At the AFQMC level, CdAlAsS [R3m] shows a cohesive energy (E_coh) of 3.407 eV/atom.